Na2 Sb2 Se6 Zr1 (C2/m, #12); r2SCAN+rVV10; energy above the ground-state hull 10 meV per atom; cohesive energy 3.70 eV per atom; ρ 4.89 g/cm^3; formation enthalpy with spin-orbit coupling -0.958 eV per atom
intermetallic Sr2Pt4In3Ga (P-4m2, #115); DFT-r2SCAN; density of states at the Fermi level 0.44 per eV per atom
intermetallic Sc5IrPt2In2 (P4/mbm, #127); DFT-r2SCAN; 5s orbital population per In atom (occupied states) 1.3; occupied In 5s band center relative to the Fermi level -5.65 eV; 5p orbital population per In atom (occupied states) 2.5; occupied In 5p band center relative to the Fermi level -2.55 eV
intermetallic ScMgZnAl (Pmmm, #47); DFT-r2SCAN; real permittivity ε′ at 633 nm -1.1; imaginary dielectric function ε2(633 nm) 20